When Ni3CaO6 (P6322, #182) is calculated with r2SCAN+U, the mean atomic volume is 11.7 A^3/atom. We ran r²SCAN on NbHfO3N (P21, #4) and found that its G is 110 GPa and its Young's modulus is 283 GPa. We ran r²SCAN on GdY2Sc3O12 (Cm, #8) (remark: the magnetic order is undecided) and found that its maximum magnetic moment on an individual atom is 6.85 Bohr magnetons. When the (011) surface of K3HgInS4 (P212121) is calculated with r²SCAN, the specific surface energy is 0.29 J/m². We ran r²SCAN on Ta2SrO4 (Pmmn, #59) and found that its crystallographic density D_x is 9.14 g cm⁻³, its E_hull (compound itself excluded from the hull) is 79 meV per atom and its cohesive energy is 7.02 eV/atom. When an Al atom occupying a Mg lattice site in TaMgCsO4 (I-4, #82) is calculated with the study of a defect (r2SCAN, against HSE06's band edges, with one trapped carrier's self-interaction removed), the ΔE_f of the defect at midgap under optimal growth conditions for its formation is -1.45 eV. We ran an optimally tuned hybrid with spin-orbit coupling on HgMgGe2P4 (I-4, #82) and found that its computed band gap E_g is 1.79 eV. When BiRaCsTeO6 (R-3m, #166) is calculated with PBEsol, the G is 63 GPa and the Young's modulus is 160 GPa. We ran r²SCAN on SrAs2O6 (P-31m) and found that its G is 66 GPa and its Young's modulus is 168 GPa. We ran PBEsol on Nb3Y6C8 (P-31m, #162) (compare: mixture) and found that its GGA-PBEsol atomic volume is 14.57 A^3/atom, its E_f (PBEsol) is -0.390 eV/atom and its maximum atomic moment m_max at the PBEsol level is 0.00 Bohr magnetons. We ran r2SCAN+rVV10 on BeCu2GeSe4 (I-4, #82) and found that its total magnetic moment per atom is 0.00 μB/atom. We ran r²SCAN on the (212) surface of NbZnAl2 (P4/mmm) and found that its electron work function is 4.34 eV.